Crystal, Space group, Case, Theory, Remark, Isotropic ¹³C hyperfine coupling constant [MHz], "Dipolar part of the ¹³C hyperfine interaction, (A∥ − A_iso)/2 [MHz]"
3C-SiC, F-43m, "B on C's site next to interstitial H, 3C polytype, charge +1, spin 1/2, about C2v symmetry, nucleus: C with 4 Si at 1.88 to 1.90 Å, 3.1 Å from the atom with the most spin, mean of 2 alike", r2SCAN on HSE06 geometries, probably depends on the cell's size; in a test radical the isotropic part was over 25% off the all-electron value, 12.2, 7.14
cubic diamond (C), -, "substitutional Au dopant, charge +2, spin 1/2, about C3v symmetry, nucleus: C with 4 C at 1.52 to 1.54 Å, 5.46 Å from the atom with the most spin, mean of 3 alike", r2SCAN on HSE06 geometries, in a test radical the isotropic part was over 25% off the all-electron value, 9.43, 1.42